Calculated properties

BaIrF6 (R-3) was studied in r²SCAN, where its sizes of spin moments (with spin-orbit coupling, Ir) equals 0.06 μB and its net spin moment (with spin-orbit coupling) equals 0.11 μB per formula unit.
Within r²SCAN, the 193Ir Mössbauer resonance in ZnIrRhSc (Pmmm, no. 47) is found to have a quadrupole splitting (Ir) of -2.31 mm/s, a field gradient Vzz (Ir) of -14.9 ×10²¹ V/m² and a field gradient's asymmetry (Ir) of 0.22.